## MgO3Sn2, sheet, uniaxial Δa/a_0 = +4% at fixed transverse dimensions, with a the shortest lattice vector
DFT-LDA results
ionization potential: 5.08 eV

## CaCl2, sheet, uniaxial ΔL/L_0 = +1.5% along the in-plane direction orthogonal to a shortest lattice vector
HSE06@PBE results
ionization potential: 9.15 eV

## BiSbSe3, sheet, uniaxial Δa/a_0 = +2% at fixed transverse dimensions, with a the shortest lattice vector
DFT (PBEsol) results
ionization potential: 5.66 eV

## ordered In0.5Ga0.5Se, sheet, +0.75% in-plane biaxial strain
rev-vdW-DF2 results
remark: doubtful
ionization potential: 6.12 eV

## BiGeSbTe4, sheet
DFT (PBE) results
ionization potential: 5.03 eV

## SeTeW, sheet
DFT (PBE) results
remark: doubtful
ionization potential: 5.27 eV

## ordered Hf0.5Ti0.5Se2, sheet, +2.25% in-plane biaxial strain
DFT (PBE) results
ionization potential: 5.48 eV

## MoS2, sheet, +1.5% uniaxial strain along a shortest lattice vector
PW91 results
ionization potential: 5.96 eV

## GaInSSe, sheet, +1% in-plane biaxial strain
DFT (r2SCAN) results
ionization potential: 6.19 eV

## InSbTe3, sheet, -0.75% in-plane biaxial strain
DFT (PBEsol) results
remark: doubtful
ionization potential: 4.75 eV

## ordered MoS1.5Se0.5, sheet, -1.5% uniaxial strain along the shortest lattice vector
SCAN results
remark: doubtful
ionization potential: 5.79 eV

## HfZrO3Te, sheet, +2% uniaxial strain along a shortest lattice vector, other dimensions held
MS2 results
ionization potential: 5.22 eV